First-principles data

Calculations on InCu2O4 (No. 88) with r2SCAN yield a nearest-neighbour Cu–O distance of 1.87 Å and a nearest-neighbour In–O distance of 2.25 Å.